When ordered Ba0.5Sr0.5Sn2O3 [Amm2, no. 38] is calculated with TASK, the CBM effective mass is 0.27 m₀.